r2SCAN+rVV10 predicts that monoclinic Hf2Si3Bi2 (Pm, monoclinic) has a mean atomic volume of 21.4 Å^3/atom. DFT (r2SCAN) predicts that rhombohedral Nb5Tc3O23 (R3, rhombohedral) has a mean atomic volume of 15.0 Å^3/atom. r2SCAN+U+rVV10 predicts that orthorhombic Ca3Cu8O11 (Pmmn, orthorhombic) has a mean atomic volume of 11.2 Å^3/atom. DFT (r2SCAN) gives orthorhombic Zr2CuSi (Pnma, orthorhombic) (without spin polarization) a mean atomic volume of 17.5 Å^3/atom.